| Crystal | Space group | Case | Theory | Remark | Result |
|---|---|---|---|---|---|
| CaZrTeO6 | P312 | - | r2SCAN | - | elastic constant C33 106.2 GPa; elastic constant C44 43.57 GPa; Poisson's ratio (Hill average) 0.290; longitudinal speed of sound in a polycrystal 6.008 km/s; transverse speed of sound in a polycrystal 3.265 km/s; elastic Debye temperature 452.9 K |
| CaNiO | P4$_{2}$/mmc | at the lattice parameters of CaNiN | r2SCAN | - | mean distance to the nearest neighbour 2.006 Å; mean distance from the O site to its 2 nearest neighbours 1.762 Å |
| VRuFeIn | F-43m | - | PBEsol | - | density of states within about 0.2 eV of the Fermi level 0.267 states/eV per atom; mean Fermi velocity 2.478 10⁵ m/s; shear modulus (Hill average) 79.90 GPa; Young's modulus (Hill average) 214.2 GPa; elastic constant C11 336.3 GPa; elastic constant C12 166.9 GPa |
| Ni$_{3}$Si$_{4}$Ti$_{2}$ | P$\bar{3}$m1 | - | M06-SX | - | density of states within about 0.2 eV of the Fermi level 0.256 states/eV per atom |
| CrCu$_{2}$ | I4/mmm | - | MACE-MPA-0 (machine-learned potential) | not the ground state; without LO-TO splitting | top optical phonon 195 cm-1 |
| tetragonal BW | - | (110) plane strained biaxially by +1%, remaining dimensions unchanged | r2SCAN | - | density of states within about 0.2 eV of the Fermi level 0.290 states/eV per atom; energy relative to the unstrained cell 5.415 meV/atom; mean in-plane stress, positive in tension 8.349 GPa |
| Cu2HgHfS3Se | Cm | - | PET-OMAD-S (machine-learned potential) | - | lowest optical phonon at the zone centre (negative if imaginary) 35.31 cm⁻¹ |
| AgInSr$_{6}$ | I4/mmm | uniaxial strain ε = +1.5% along [110] | PBEsol | - | density of states within about 0.2 eV of the Fermi level 0.935 states/eV per atom; energy relative to the unstrained cell 0.573 meV/atom; uniaxial stress, positive in tension 0.384 GPa |